DFT results

r2SCAN gives the neutral $\mathrm{Vac_{Al}}$ defect (6-fold site) in AgAl$_5$Co$_2$Cu$_2$ (Cm) (supercell size: 30 atoms) an average nearest-neighbor outward relaxation at the defect site of 0.015 angstrom and a maximum atomic displacement in the host lattice of 0.170 angstrom. r2SCAN predicts that the neutral $\mathrm{Vac_{S}}$ defect (site 2 of 4) in HgS$_2$Se$_2$Zn$_3$ (P3m1) (supercell size: 48 atoms) has an average nearest-neighbor outward relaxation at the defect site of -0.391 angstrom and a maximum atomic displacement in the host lattice of 0.611 angstrom. PBEsol gives the neutral $\mathrm{Vac_{Sb}}$ defect (site 2 of 7) in AlAsGa$_7$Sb$_7$ (R3m) (supercell size: 48 atoms) an average nearest-neighbor outward relaxation at the defect site of -0.703 angstrom and a maximum atomic displacement in the host lattice of 1.742 angstrom. r2SCAN gives the neutral $\mathrm{Zn_{Zr}}$ defect in Zn$_3$Zr$_2$ (P4/mbm) (supercell size: 30 atoms) an average nearest-neighbor outward relaxation at the defect site of -0.023 angstrom and a maximum atomic displacement in the host lattice of 0.147 angstrom. PBEsol gives a neutral Co vacancy in La2CoCuC (P4/mmm) (30-atom cell) an average nearest-neighbor outward relaxation at the defect site of 0.162 angstrom and a maximum atomic displacement in the host lattice of 0.162 angstrom. r2SCAN predicts that the neutral $\mathrm{P_{Al}}$ defect (site 1 of 5) in Al$_5$As$_3$In$_2$P$_4$ (R3m) (supercell size: 42 atoms) has an average nearest-neighbor outward relaxation at the defect site of 0.033 angstrom and a maximum atomic displacement in the host lattice of 0.139 angstrom. r2SCAN gives the neutral $\mathrm{Vac_{Sc}}$ defect (site 1 of 2) in C$_4$HfSc$_2$Ta (P2/m) (supercell size: 32 atoms) an average nearest-neighbor outward relaxation at the defect site of 0.100 angstrom and a maximum atomic displacement in the host lattice of 0.113 angstrom. r2SCAN gives the neutral $\mathrm{Vac_{O}}$ defect (next to 2 Mg and 4 Ni) in CuMg$_5$Ni$_2$O$_8$ (P4/mmm) (supercell size: 32 atoms) an average nearest-neighbor outward relaxation at the defect site of 0.009 angstrom and a maximum atomic displacement in the host lattice of 0.095 angstrom. r2SCAN gives the neutral $\mathrm{Zr_{Ti}}$ defect in HfN$_4$Ti$_2$Zr (R$\bar{3}$m) (supercell size: 32 atoms) an average nearest-neighbor outward relaxation at the defect site of 0.054 angstrom and a maximum atomic displacement in the host lattice of 0.060 angstrom. r2SCAN gives a neutral Zr vacancy (site 2 of 2) in ScZr4Se8 (R-3m) (26-atom cell) an average nearest-neighbor outward relaxation at the defect site of -0.029 angstrom and a maximum atomic displacement in the host lattice of 0.211 angstrom. r2SCAN gives the neutral $\mathrm{Vac_{P}}$ defect (4-fold site) in BaCu$_2$P$_2$ (P4/nmm) (supercell size: 30 atoms) an average nearest-neighbor outward relaxation at the defect site of 0.193 angstrom and a maximum atomic displacement in the host lattice of 0.198 angstrom. r2SCAN gives the neutral $\mathrm{Vac_{Sr}}$ defect in BaO$_4$SiSr (P2$_1$/m) (supercell size: 28 atoms) an average nearest-neighbor outward relaxation at the defect site of 0.167 angstrom and a maximum atomic displacement in the host lattice of 0.517 angstrom. r2SCAN predicts that the neutral $\mathrm{Ca_{In}}$ defect in CaIn$_3$ (P6$_3$/mmc) (supercell size: 24 atoms) has an average nearest-neighbor outward relaxation at the defect site of 0.038 angstrom and a maximum atomic displacement in the host lattice of 0.180 angstrom. r2SCAN predicts that the neutral $\mathrm{Va_{V}}$ defect in NbVW$_2$ (F$\bar{4}$3m) (supercell size: 32 atoms) has an average nearest-neighbor outward relaxation at the defect site of -0.051 angstrom and a maximum atomic displacement in the host lattice of 0.092 angstrom. r2SCAN gives a neutral As vacancy (next to 3 Al and 1 Ga) in Al4GaP3As2 (Cm) (30-atom cell) an average nearest-neighbor outward relaxation at the defect site of -0.198 angstrom and a maximum atomic displacement in the host lattice of 0.445 angstrom. r2SCAN gives the neutral $\mathrm{Vac_{O}}$ defect (next to 1 Hf and 2 Ti) in GeHf$_2$O$_8$Ti (P2/m) (supercell size: 24 atoms) an average nearest-neighbor outward relaxation at the defect site of 0.145 angstrom and a maximum atomic displacement in the host lattice of 0.160 angstrom. r2SCAN predicts that the neutral $\mathrm{Vac_{Ga}}$ defect (site 2 of 2) in Al$_2$GaP$_3$ (P3m1) (supercell size: 48 atoms) has an average nearest-neighbor outward relaxation at the defect site of -0.003 angstrom and a maximum atomic displacement in the host lattice of 0.043 angstrom. r2SCAN predicts that a neutral Y vacancy (site 2 of 2) in Y3GeTe2 (Immm) (30-atom cell) has an average nearest-neighbor outward relaxation at the defect site of -0.011 angstrom and a maximum atomic displacement in the host lattice of 0.087 angstrom. r2SCAN+D3(BJ) predicts that a neutral Se vacancy (site 1 of 4) in SnPt3Se8 (P-3m1) (36-atom cell) has an average nearest-neighbor outward relaxation at the defect site of 0.003 angstrom and a maximum atomic displacement in the host lattice of 0.111 angstrom. r2SCAN predicts that the neutral $\mathrm{Vac_{Co}}$ defect in CoCuSn$_2$ (P$\bar{6}$m2) (supercell size: 32 atoms) has an average nearest-neighbor outward relaxation at the defect site of -0.016 angstrom and a maximum atomic displacement in the host lattice of 0.051 angstrom. r2SCAN predicts that the neutral $\mathrm{Vac_{Nb}}$ defect in Nb$_2$Rh$_3$Zn (P4/mmm) (supercell size: 24 atoms) has an average nearest-neighbor outward relaxation at the defect site of -0.096 angstrom and a maximum atomic displacement in the host lattice of 0.257 angstrom. r2SCAN gives the neutral $\mathrm{La_{Tl}}$ defect (site 1 of 2) in LaScSe$_4$Tl$_2$ (P2/m) (supercell size: 32 atoms) an average nearest-neighbor outward relaxation at the defect site of -0.236 angstrom and a maximum atomic displacement in the host lattice of 0.360 angstrom. r2SCAN gives the neutral $\mathrm{Vac_{Ru}}$ defect in Nb$_2$Ru (I4/mmm) (supercell size: 27 atoms) an average nearest-neighbor outward relaxation at the defect site of -0.055 angstrom and a maximum atomic displacement in the host lattice of 0.057 angstrom. r2SCAN predicts that the neutral $\mathrm{Vac_{Sc}}$ defect in O$_4$Sc$_2$Sr (Cmcm) (supercell size: 42 atoms) has an average nearest-neighbor outward relaxation at the defect site of 0.158 angstrom and a maximum atomic displacement in the host lattice of 0.333 angstrom.